Calculated properties

We ran PBEsol on Si2Se in Cmcm and found that its shear modulus is 21 GPa and its elastic modulus is 52 GPa.